{"compound": "TaMo3Se7Te", "space_group": "P3m1", "method": "HSE06+D3(BJ)", "volume [Å³ per atom]": 19.7}
{"compound": "orthorhombic ScHf₄Ti", "space_group": "Amm2, orthorhombic", "system": "-1.2% equibiaxial strain in (100)", "method": "PET-OMat-S (machine-learned potential)", "remark": "without LO-TO splitting", "top optical phonon [cm⁻¹]": 219}
{"compound": "tetragonal RuAl₂", "space_group": "I4/mmm, tetragonal", "method": "DFT-r2SCAN", "bulk modulus [GPa]": 185}
{"compound": "tetragonal Pd₄Ag₃", "space_group": "I4/mmm, tetragonal", "system": "cell parameters taken from Au₄Ag₃", "method": "PET-OMat-S (machine-learned potential)", "lowest optical phonon at the zone centre (negative if imaginary) [cm⁻¹]": 36.62}